TaSi2 [P3112, No. 151], Re_Si center, 1/18 substitution
functional: DFT-PBEsol
mean density of states in a window of roughly ±0.4 eV centred on EF: 0.364 states/eV per atom

Hf3Sc5N8 [R-3m, No. 166], Cl_N center (next to 2 Hf and 4 Sc), 1/16 substitution
functional: DFT-HSE06
mean density of states in a window of roughly ±0.4 eV centred on EF: 0.199 states/eV per atom

Zr5Te4 [I4/m, No. 87], Au_Zr center (12-fold site), 1/15 substitution
functional: TASK
mean density of states in a window of roughly ±0.4 eV centred on EF: 0.496 states/eV per atom

Mo3W [Pm-3n, No. 223], W_Mo^0 center, 32 atoms per supercell
functional: DFT-PBEsol
mean density of states in a window of roughly ±0.4 eV centred on EF: 0.605 states/eV per atom

Au2Ca2Ba [I4/mmm, No. 139], Cu_Au center, 1/10 substitution
functional: DFT-r2SCAN
mean density of states in a window of roughly ±0.4 eV centred on EF: 0.716 states/eV per atom

Zr3C2Sn [P63/mmc], neutral Zr vacancy (3-fold site), 36-atom cell
functional: DFT-PBEsol
mean density of states in a window of roughly ±0.4 eV centred on EF: 0.285 states/eV per atom

Sn4Au3Ba2Ge [P-4m2, No. 115]
functional: DFT-r2SCAN
mean density of states in a window of roughly ±0.4 eV centred on EF: 0.357 states/eV per atom

AlNi4PdP [P4/mmm, No. 123], Cu_Pd center, 1/4 substitution
functional: DFT-HSE06
mean density of states in a window of roughly ±0.4 eV centred on EF: 0.198 states/eV per atom

La3Co2In4 [P3], neutral La vacancy, 27-atom cell
functional: HISS
mean density of states in a window of roughly ±0.4 eV centred on EF: 0.301 states/eV per atom
spin polarization P close to the Fermi level: -6.94 %
net magnetic moment of the simulation cell (spin only): 7.943 μB
max. atomic spin moment ms: 2.009 μB

GeCSi6 [Cmm2]
functional: DFT (LDA)
mean density of states in a window of roughly ±0.4 eV centred on EF: 0.078 states/eV per atom

AuIrHf4 [P4/mmm, No. 123], In_Au center, 11.1% In substitution
functional: r²SCAN+SOC
mean density of states in a window of roughly ±0.4 eV centred on EF: 0.530 states/eV per atom

CuAg5Mg2 [Pbam, No. 55], V_Mg^0 center, 32 atoms per supercell
functional: DFT-PBEsol
mean density of states in a window of roughly ±0.4 eV centred on EF: 0.294 states/eV per atom